[r2SCAN+U] tavorite-type lithium iron fluorosulphate: ratio of bulk modulus to shear modulus = 2.30, speed of longitudinal sound waves = 5.45 km/s, speed of sound (transverse waves) = 2.86 km/s, average sound velocity = 3.20 km/s, Debye temperature = 423 K, amorphous limit of the lattice thermal conductivity = 1.2 W/(m K)
[r2SCAN+U shifted to the HSE06 gap] PbMn3(CO3)4 (R32): refractive index at 589 nm (E ⊥ c) = 1.89, c-axis refractive index at 589 nm = 1.68
[r2SCAN shifted to the HSE06 gap] Sm2TbYN4 (P2/m, monoclinic): refractive index at 589 nm nearly normal to the ab plane = 2.82, refractive index along the b axis at 589 nm = 2.83, refractive index at 589 nm in a direction 4° from the a axis = 2.83
[r²SCAN] Co2TaAl (Fm-3m): unsigned on-site spin magnetic moment (Co, w/ SOC) = 1.18 Bohr magnetons, net spin moment with SOC = 2.00 μB per formula unit
[r2SCAN+rVV10] C14H17N3O3 (P-1, triclinic): E(VB) − E(VB−1) = 0.20 eV
[r²SCAN] MgHfZr2 (P4/mmm, tetragonal): lightness in the CIE L*a*b* color space = 81, a* coordinate in CIELAB color space = 2, yellowness (b*) = 1, chroma (C*ab) = 2
[r²SCAN] Sr8Ca (I4/mmm, tetragonal): E_form = 0.01 eV per atom
[r²SCAN] TiMnRu2 (P4/mmm): shear modulus = 116 GPa, Young's modulus = 295 GPa, lateral contraction ratio ν = 0.27, ρ_calc = 9.11 g/cm³, bulk modulus = 218 GPa, universal anisotropy index A^U = 0.08
[r²SCAN] Ti3Ru2Zn (P4/mmm), 99Ru Mössbauer spectrum: δ(Ru) relative to metallic Ru = 0.08 mm/s, Ru Mössbauer quadrupole coupling constant e²qQ = -0.02 mm/s, Vzz(Ru) = -0.20 ×10²¹ V/m², Ru quadrupolar asymmetry parameter ηQ = 0.00
[r2SCAN+rVV10] K2RuBr4Cl2 (C2/m, monoclinic): Vzz(Cl) = 15.5 ×10²¹ V/m², Cl quadrupolar asymmetry parameter ηQ = 0.03, magnitude of e²qQ/h at the Cl site = 30.7 MHz, max. NQR freq. (Cl) = 15.3 MHz
[r²SCAN] HfRhIrAl (F-43m, cubic): Hf 5d PDOS per atom integrated over occupied states = 2.9, barycentre of the filled part of the Hf 5d band referenced to the Fermi energy = -3.96 eV, Rh 4d PDOS per atom integrated over occupied states = 8.4, barycentre of the filled part of the Rh 4d band referenced to the Fermi energy = -3.41 eV, Ir 5d PDOS per atom integrated over occupied states = 8.0, barycentre of the filled part of the Ir 5d band referenced to the Fermi energy = -3.73 eV
[r2SCAN shifted to the HSE06 gap] KV2O4(IO3)3 (Ima2, orthorhombic): refractive index na at 589 nm = 2.55, refractive index along the b axis at 589 nm = 2.17, c-axis refractive index at 589 nm = 2.13